First-principles data

Calculations on the Sb_W defect in ordered Mo0.5W0.5S2 (space group No. 164) (1 in 8) with PBE+D3(BJ) (remark: doubtful) yield a total magnetic moment per cell of 0.920 μ_B.

Calculations on the neutral H_i defect in ordered Hf0.75Zr0.25O2 (space group No. 121) (24-atom cell) with AM05 (remark: doubtful) yield a total magnetic moment per cell of 0.204 μ_B and a largest local spin magnetic moment μ_spin of 0.034 μ_B.

Calculations on the neutral V_F defect (next to 4 Ba) in t-BaSnF4 (24-atom cell) with r2SCAN+D3(BJ) (remark: doubtful) yield a total magnetic moment per cell of 0.332 μ_B and a largest local spin magnetic moment μ_spin of 0.053 μ_B.

With DFT-PBEsol, we obtain for a neutral Ga-on-As antisite in Ga2NAs (space group P-4m2) (32-atom cell) (remark: doubtful: the moment doesn't fit the electron count, so bands are partly filled on this k-mesh) a total magnetic moment per cell of 0.664 μ_B and a largest local spin magnetic moment μ_spin of 0.097 μ_B.

With PW91, we obtain for the Sb_S defect (site 3 of 4) in 8H-ZnS (1 in 24) (remark: doubtful: the moment doesn't fit the electron count, so bands are partly filled on this k-mesh) a total magnetic moment per cell of 0.712 μ_B and a largest local spin magnetic moment μ_spin of 0.155 μ_B.

With PBEsol+D3, we obtain for Sn substituting for Bi in BiAl3O6 (space group R3) (1 in 4) a total magnetic moment per cell of 1 μ_B and a largest local spin magnetic moment μ_spin of 0.324 μ_B.

With DFT-PBEsol, we obtain for the Mn_Mo defect in MoAlB (space group No. 15) (1 in 10) (remark: doubtful) a total magnetic moment per cell of 0.130 μ_B.

With PBE+D3(BJ), we obtain for the neutral V_Mo defect (site 1 of 2) in ordered W0.25Mo0.75Se2 (space group No. 187) (36-atom cell) (remark: doubtful: the moment doesn't fit the electron count, so bands are partly filled on this k-mesh) a total magnetic moment per cell of 0.721 μ_B and a largest local spin magnetic moment μ_spin of 0.108 μ_B.

With DFT-r2SCAN, we obtain for the neutral Ta_i defect in TaNbO5 (space group No. 6) (28-atom cell) (remark: doubtful: the moment doesn't fit the electron count, so bands are partly filled on this k-mesh) a total magnetic moment per cell of 1.14 μ_B and a largest local spin magnetic moment μ_spin of 0.420 μ_B.

Calculations on the neutral V_N defect in willemite-II Si3N4 (28-atom cell) with LAK yield a total magnetic moment per cell of 0.999 μ_B and a largest local spin magnetic moment μ_spin of 0.109 μ_B.

Calculations on the Se_Cl defect in H6AlO4Cl (space group No. 15) (1 in 4) with DFT-PBEsol yield a total magnetic moment per cell of 1 μ_B and a largest local spin magnetic moment μ_spin of 0.511 μ_B.

Calculations on the Cd_Al defect in InAlO3 (space group No. 155) (25% Cd) with DFT-PBE yield a total magnetic moment per cell of 1 μ_B and a largest local spin magnetic moment μ_spin of 0.120 μ_B.

With DFT-PBE, we obtain for the neutral Bi_Fe defect in rhombohedral BiFeO3 (space group No. 161) (30-atom cell) a total magnetic moment per cell of 5 μ_B and a largest local spin magnetic moment μ_spin of 3.535 μ_B.

With revPBE+D3(BJ), we obtain for the Se_Bi defect (next to 2 Li and 9 Na) in ordered Na1.5Li1.5Bi (space group No. 187) (1 in 6) (remark: doubtful) a total magnetic moment per cell of 0.000 μ_B and a largest local spin magnetic moment μ_spin of 0.000 μ_B.

Calculations on the Pb_Fe defect (6-fold site) in BiSbFe2O6 (space group No. 146) (1 in 8) with DFT-PBE yield a total magnetic moment per cell of 4.004 μ_B and a largest local spin magnetic moment μ_spin of 3.758 μ_B.

Calculations on the neutral V_Rb defect in hexagonal perovskite RbNiCl3 (30-atom cell) with DFT-PBE yield a total magnetic moment per cell of 11 μ_B and a largest local spin magnetic moment μ_spin of 1.302 μ_B.

With DFT (LDA), we obtain for the Bi_Te defect in ordered GaTe0.5Se0.5 (space group No. 187) (1 in 8) (remark: doubtful) a total magnetic moment per cell of 0.363 μ_B and a largest local spin magnetic moment μ_spin of 0.128 μ_B.

Calculations on the neutral V_Sn defect in Mg2TiSnO6 (space group No. 146) (40-atom cell) with DFT-PBEsol (remark: doubtful) yield a total magnetic moment per cell of 4 μ_B and a largest local spin magnetic moment μ_spin of 0.533 μ_B.

With DFT-PBEsol, we obtain for the K_Ba defect in ordered BaHf0.5Zr0.5O3 (space group No. 123) (12.5% K) (remark: doubtful) a total magnetic moment per cell of 0.450 μ_B and a largest local spin magnetic moment μ_spin of 0.025 μ_B.

Calculations on the neutral V_F defect in InF3 (space group No. 167) (32-atom cell) with DFT-PBE (remark: doubtful) yield a total magnetic moment per cell of 0.479 μ_B and a largest local spin magnetic moment μ_spin of 0.074 μ_B.

With DFT-PBEsol, we obtain for C substituting for N (site 4 of 8) in GeSi2N4 (space group Pm) (12.5% C) a total magnetic moment per cell of 0.999 μ_B and a largest local spin magnetic moment μ_spin of 0.368 μ_B.

With DFT (LDA), we obtain for the neutral V_In defect in ordered In0.5Ga0.5N (space group No. 115) (under -0.5% of biaxial strain in the (001) plane (on the ordered crystal's own axes), 32-atom cell) a total magnetic moment per cell of 3 μ_B and a largest local spin magnetic moment μ_spin of 0.663 μ_B.

With DFT-PBEsol, we obtain for the neutral Ni_S defect in NiCo2S4 (space group No. 141) (28-atom cell) (remark: doubtful) a total magnetic moment per cell of 0.024 μ_B and a largest local spin magnetic moment μ_spin of 0.011 μ_B.

Calculations on the neutral Al_Sb defect in ordered AlSb0.5P0.5 (space group No. 115) (32-atom cell) with PBE0 yield a total magnetic moment per cell of 2 μ_B and a largest local spin magnetic moment μ_spin of 0.154 μ_B.